Calculated properties

## FeGa4Al in I4/mcm, (110) surface
DFT (r2SCAN) results
remark: on the first side of (110), N next to Al and Fe, H to Fe
r2SCAN dissociative adsorption energy of NH3 (adjacent fragments): -0.79 eV

## (11-20)-oriented CoFe4Ga2 surface in R-3m, #166
DFT (r2SCAN) results
remark: on (11−20), nearest to Co and Fe
r2SCAN dissociative adsorption energy of NH3 (adjacent fragments): -0.80 eV

## (11-1)-oriented Al2Au3Ga surface in P2_1/m, #11
DFT (r2SCAN) results
remark: on (11−1), N next to Al, H to Al and Au
r2SCAN dissociative adsorption energy of NH3 (adjacent fragments): -0.40 eV

## (112)-oriented Ga3Mg2Mn surface in Cmcm, #63
DFT (r2SCAN) results
remark: on (112), N next to Mg and Mn, H to Ga and Mn
r2SCAN dissociative adsorption energy of NH3 (adjacent fragments): -0.75 eV

## (10-10)-oriented ordered HfAs0.5P0.5 surface in P6_3/mmc, #194
DFT (r2SCAN) results
remark: on (10−10), next to Hf
r2SCAN dissociative adsorption energy of NH3 (adjacent fragments): -2.14 eV

## BaSrAs3 in Pnna, (100) surface
DFT (r2SCAN) results
remark: on the first side of (100), N next to Sr, H to As
r2SCAN dissociative adsorption energy of NH3 (adjacent fragments): 0.01 eV

## (001)-oriented C4TaTi4 surface in I4/m, #87
DFT (r2SCAN) results
remark: on (001), N next to Ta, H to C
r2SCAN dissociative adsorption energy of NH3 (adjacent fragments): -1.00 eV

## (010)-oriented CHf3N2 surface in Immm, #71
DFT (r2SCAN) results
remark: on (010), N next to Hf, H to C
r2SCAN dissociative adsorption energy of NH3 (adjacent fragments): -0.60 eV